First-principles data

## amorphous In-Zn mixed oxide with a molar In-to-Zn ratio of 5:1, In atom (bonded to 5 O; to 6 O without the defect; 2.45 Å from the defect) at an O vacancy (charge 0; the missing O was bonded to 3 In; nearest metals In at 1.8 Å, In at 1.9 Å, In at 2.4 Å, Zn at 3.0 Å and In at 3.8 Å)
LAK on r²SCAN geometries results
remark: such values missed their lab check, which had only other elements; a learned potential made the glass; the sign means little, as η is near 1
C_Q(¹¹⁵In): -242 MHz

## amorphous In-Zn oxide (In:Zn = 2:1), In atom (neighbours O at 2.17, 2.18, 2.20, 2.24 and 2.27 Å; H at 1.84 Å; nearest metal In at 3.22 Å; 1.84 Å from the defect) at interstitial H (charge -1; as H on metal; nearest metals In at 1.8 Å, In at 2.0 Å, Zn at 2.9 Å, Zn at 3.1 Å and In at 3.4 Å)
HSE06 on r²SCAN geometries results
remark: such values missed their lab check, which had only other elements; a learned potential made the glass; usually not the lowest form at this charge
C_Q(¹¹⁵In): 158 MHz
electric field gradient asymmetry parameter: 0.74

## amorphous oxide with a metal composition of In:Ga:Zn = 4:1:1, In atom (bonded to 5 O at 2.04 to 2.22 Å), quenched sample no. 5, free of defects
r²SCAN with semicore states results
remark: such values missed their lab check, which had only other elements; a learned potential made the glass
C_Q(¹¹⁵In): 264 MHz

## amorphous oxide with a metal composition of In:Ga:Zn = 2:1:3, In atom (bonded to 6 O; 3.65 Å from the defect) at an O vacancy holding one H (charge +1; as H on metal; the missing O was bonded to 4 In; nearest metals In at 2.1 Å, In at 2.2 Å, In at 2.4 Å, In at 2.7 Å and Zn at 3.0 Å)
LAK on r²SCAN geometries results
remark: such values missed their lab check, which had only other elements; a learned potential made the glass
C_Q(¹¹⁵In): 231 MHz

## amorphous oxide with a metal composition of In:Ga:Zn = 10:1:1, In atom (bonded to 5 O; 3.91 Å from the defect) at an O vacancy (charge +2; the missing O was bonded to 4 In; nearest metals In at 2.1 Å, In at 2.2 Å, In at 2.5 Å, In at 2.7 Å and In at 3.0 Å)
LAK on r²SCAN geometries results
remark: such values missed their lab check, which had only other elements; a learned potential made the glass; includes a lasting rearrangement of the glass
C_Q(¹¹⁵In): -189 MHz

## amorphous oxide with a metal composition of In:Ga:Zn = 5:1:6, In atom (bonded to 5 O; 3.80 Å from the defect) at interstitial H (charge -1; as H on metal; nearest metals Zn at 1.6 Å, In at 2.0 Å, Zn at 2.4 Å, Zn at 2.6 Å and Zn at 3.2 Å)
HSE06 on r²SCAN geometries results
remark: such values missed their lab check, which had only other elements; a learned potential made the glass; usually not the lowest form at this charge; includes a lasting rearrangement of the glass
C_Q(¹¹⁵In): -246 MHz

## amorphous oxide with a metal composition of In:Ga:Zn = 3:1:2, In atom (with a share of the trapped electrons; neighbours O at 2.17, 2.18, 2.19 and 2.20 Å; H at 2.41 Å; nearest metal Ga at 2.71 Å; 2.07 Å from the defect) at an O vacancy with one H 2.3 Å away (charge -1; as H on metal; the missing O was bonded to 3 In and 1 Ga; the metals nearest to the vacant site are Ga at 1.8 Å, In at 2.1 Å, In at 2.3 Å, In at 2.7 Å and Zn at 3.0 Å)
HSE06 on r²SCAN geometries results
remark: such values missed their lab check, which had only other elements; a learned potential made the glass; the structure isn't a minimum in HSE06; it may ionize in a larger cell; metals trap two of the electrons, and in HSE06 such forms are almost never as stable as charge +1
C_Q(¹¹⁵In): 229 MHz
electric field gradient asymmetry parameter: 0.76

## amorphous In-Ga mixed oxide with a molar In-to-Ga ratio of 1:1, In atom (bonded to 5 O; 3.54 Å from the defect) at interstitial H (charge +1; as a hydroxyl; nearest metals Ga at 2.4 Å, Ga at 2.5 Å, Ga at 2.5 Å, Ga at 2.6 Å and In at 3.2 Å)
r²SCAN results
remark: such values missed their lab check, which had only other elements; a learned potential made the glass
C_Q(¹¹⁵In): 234 MHz
electric field gradient asymmetry parameter: 0.85

## non-crystalline In2O3, In atom (bonded to 6 O at 2.10 to 2.49 Å), quenched sample no. 5, free of defects
LAK on r²SCAN geometries results
remark: such values missed their lab check, which had only other elements; a learned potential made the glass
C_Q(¹¹⁵In): -178 MHz

## amorphous In-Zn mixed oxide with a molar In-to-Zn ratio of 1:2, In atom (with a share of the trapped electrons; neighbours O at 2.05, 2.13 and 2.23 Å; nearest metal Zn at 2.63 Å; 3.57 Å from the defect) at interstitial H (charge -1; as a hydroxyl; nearest metals Zn at 2.5 Å, In at 2.8 Å, Zn at 2.9 Å, Zn at 3.1 Å and In at 3.1 Å)
r²SCAN results
remark: such values missed their lab check, which had only other elements; a learned potential made the glass; it may ionize in a larger cell; metals trap two of the electrons, and in HSE06 such forms are almost never as stable as charge +1
C_Q(¹¹⁵In): 342 MHz
electric field gradient asymmetry parameter: 0.46

## amorphous In-Ga-Zn oxide (In:Ga:Zn = 1:4:1), In atom (bonded to 5 O at 1.99 to 2.55 Å), defect-free, quenched sample 3
LAK on r²SCAN geometries results
remark: such values missed their lab check, which had only other elements; a learned potential made the glass
C_Q(¹¹⁵In): -342 MHz

## amorphous In-Zn mixed oxide with a molar In-to-Zn ratio of 1:1, In atom (bonded to 6 O; 2.59 Å from the defect) at an O vacancy holding two H (charge +2; as one H on metal and a hydroxyl; the missing O was bonded to 2 In and 2 Zn; nearest metals Zn at 1.9 Å, In at 2.1 Å, Zn at 2.6 Å, In at 3.0 Å and In at 3.6 Å)
LAK on r²SCAN geometries results
remark: such values missed their lab check, which had only other elements; a learned potential made the glass
C_Q(¹¹⁵In): -216 MHz

## amorphous oxide with a metal composition of In:Ga:Zn = 1:2:1, In atom (bonded to 6 O; 3.63 Å from the defect) at an O vacancy with one H 2.4 Å away (charge -1; as H on metal; the missing O was bonded to 3 Ga; the metals nearest to the vacant site are Ga at 1.4 Å, Zn at 2.0 Å, Ga at 2.3 Å, Zn at 3.0 Å and Ga at 3.2 Å)
LAK on r²SCAN geometries results
remark: such values missed their lab check, which had only other elements; a learned potential made the glass; metals trap two of the electrons, and in HSE06 such forms are almost never as stable as charge +1; the sign means little, as η is near 1
C_Q(¹¹⁵In): 192 MHz

## amorphous oxide with a metal composition of In:Ga:Zn = 3:1:1, In atom (bonded to 5 O and 1 H; to 6 O without the defect; 1.99 Å from the defect) at an O vacancy holding two H (charge 0; as two H on metals; the missing O was bonded to 4 In; nearest metals In at 2.1 Å, In at 2.2 Å, In at 2.4 Å, In at 2.6 Å and In at 3.8 Å)
LAK on r²SCAN geometries results
remark: such values missed their lab check, which had only other elements; a learned potential made the glass; the structure isn't a minimum in HSE06
C_Q(¹¹⁵In): 137 MHz

## amorphous In-Ga oxide (In:Ga = 1:2), In atom (bonded to 6 O at 2.10 to 2.38 Å), defect-free, quenched sample 8
LAK on r²SCAN geometries results
remark: such values missed their lab check, which had only other elements; a learned potential made the glass
C_Q(¹¹⁵In): 279 MHz

## amorphous In-Ga-Zn oxide (In:Ga:Zn = 2:1:2), In atom (bonded to 6 O; 3.74 Å from the defect) at interstitial H (charge -1; as a hydroxyl; nearest metals In at 2.6 Å, Zn at 2.6 Å, Zn at 2.6 Å, In at 2.7 Å and In at 2.8 Å)
LAK on r²SCAN geometries results
remark: such values missed their lab check, which had only other elements; a learned potential made the glass; it may ionize in a larger cell; metals trap two of the electrons, and in HSE06 such forms are almost never as stable as charge +1
C_Q(¹¹⁵In): -112 MHz